Simulation summary

Q: What does HSE06+BSE give for BeZn3Se4 in P-43m (+1.5% uniaxial strain along [001])?
A: The refractive index at 589 nm including excitonic effects is 2.850.

Task: estimate the PET-OMat-S (machine-learned potential) result for ScPt5As in P4/mmm (remark: without LO-TO splitting).
Answer: highest optical phonon frequency at Γ 255 cm^-1

Task: estimate the GGA-PBEsol result for TaRuCo2 in I4/mmm.
Answer: a-axis length 3.692 Å, lattice parameter c 7.364 Å, crystal density 13.23 g/cm^3 and nearest-neighbor distance averaged over all atoms 2.607 Å

Q: What does optB88-vdW give for SrGa2P2 in P63/mmc?
A: The ΔEf is -0.75 eV per atom.